Calculated properties

Calculations on AlW4Mo5 (P4/mmm) with MS-PBEl yield a reflectance at 589 nm of 63.41 %, a refractive index at 589 nm of 3.582, an extinction coefficient at 589 nm of 4.263, a refractive index at 193 nm of 1.183 and an extinction coefficient at 193 nm of 3.196. With DFT (r2SCAN), we obtain for Pb2FeTaO6 (P4/mmm, #123) (under biaxial strain of -3.6% in the (110) plane, other dimensions fixed) (remark: not the ground state) a reflectance at 589 nm of 20.86 %, a refractive index at 589 nm of 2.680, an extinction coefficient at 589 nm of 0.046, a refractive index at 193 nm of 2.275 and an extinction coefficient at 193 nm of 1.943. With SOGGA11, we obtain for Mn4CoAl5 (P4/mmm) (+1% biaxial strain in the (001) plane) a reflectance at 589 nm of 50.34 %, a refractive index at 589 nm of 2.465, an extinction coefficient at 589 nm of 2.801, a refractive index at 193 nm of 1.901 and an extinction coefficient at 193 nm of 2.728. With DFT (PBEsol), we obtain for CeSeF (P4/nmm, #129) (at the lattice parameters of CeSF) a reflectance at 589 nm of 26.93 %, a refractive index at 589 nm of 2.993, an extinction coefficient at 589 nm of 0.664, a refractive index at 193 nm of 2.536 and an extinction coefficient at 193 nm of 2.185. Calculations on MgPdAu6 (I4/mmm, #139) (-1.6% biaxial strain parallel to (001)) with DFT (PBEsol) yield a reflectance at 589 nm of 61.94 %, a refractive index at 589 nm of 1.829, an extinction coefficient at 589 nm of 3.349, a refractive index at 193 nm of 1.503 and an extinction coefficient at 193 nm of 1.538. Calculations on Ta5MoSi2 (P-4m2) with mBEEF yield a reflectance at 589 nm of 56.00 %, a refractive index at 589 nm of 3.918, an extinction coefficient at 589 nm of 3.381, a refractive index at 193 nm of 1.882 and an extinction coefficient at 193 nm of 2.720. Calculations on Pd5ZnBi (P4/mmm, #123) (+3% biaxial strain parallel to (001)) with DFT (r2SCAN) yield a reflectance at 589 nm of 64.75 %, a refractive index at 589 nm of 2.476, an extinction coefficient at 589 nm of 4.002, a refractive index at 193 nm of 1.245 and an extinction coefficient at 193 nm of 1.563. With DFT (r2SCAN), we obtain for Nb3MoRu2 (P4/mmm) (+0.75% uniaxial strain along [001]) a reflectance at 589 nm of 64.40 %, a refractive index at 589 nm of 4.426, an extinction coefficient at 589 nm of 4.505, a refractive index at 193 nm of 0.984 and an extinction coefficient at 193 nm of 3.127. With DFT (PBEsol), we obtain for ScNiAl2 (Cmcm, #63) a reflectance at 589 nm of 56.60 %, a refractive index at 589 nm of 2.865, an extinction coefficient at 589 nm of 3.386, a refractive index at 193 nm of 1.210 and an extinction coefficient at 193 nm of 2.417. With B3PW91, we obtain for HgZn7S7Se (P3m1) a reflectance at 589 nm of 17.21 %, a refractive index at 589 nm of 2.416, an extinction coefficient at 589 nm of 0.073, a refractive index at 193 nm of 2.845 and an extinction coefficient at 193 nm of 1.204. Calculations on GaIn3As2Sb2 (Pm, #6) with rSCAN yield a reflectance at 589 nm of 39.22 %, a refractive index at 589 nm of 4.205, an extinction coefficient at 589 nm of 0.760, a refractive index at 193 nm of 0.967 and an extinction coefficient at 193 nm of 2.351. Calculations on NiAs-type BaO (-0.8% biaxial strain parallel to (11-20)) with G0W0+BSE yield a reflectance at 589 nm of 14.25 % and a refractive index at 589 nm of 2.213. Experimentally, unstrained BaO (Fm-3m) has a refractive index of 1.98 (at 589.3 nm, 293 K). With mBEEF, we obtain for In5GaAs3Sb3 (Pmm2, #25) (under biaxial strain of +1.5% in the (100) plane, other dimensions fixed) a reflectance at 589 nm of 40.01 %, a refractive index at 589 nm of 3.832, a refractive index at 193 nm of 0.905 and an extinction coefficient at 193 nm of 2.126. Calculations on Ga6As3P2Sb (Cm, #8) (uniaxial strain ε = +3% along [001]) with DFT (PBEsol) yield a reflectance at 589 nm of 43.96 %, a refractive index at 193 nm of 0.991 and an extinction coefficient at 193 nm of 2.484. Calculations on SrCoCuGa2 (P4/mmm) with DFT (r2SCAN) yield a reflectance at 589 nm of 48.73 %, a refractive index at 589 nm of 4.388, an extinction coefficient at 589 nm of 2.282, a refractive index at 193 nm of 1.315 and an extinction coefficient at 193 nm of 1.861. Calculations on NiAuSn (F-43m, #216) with DFT (r2SCAN) yield a reflectance at 589 nm of 46.24 %, a refractive index at 589 nm of 3.029, an extinction coefficient at 589 nm of 2.511, a refractive index at 193 nm of 1.192 and an extinction coefficient at 193 nm of 1.718.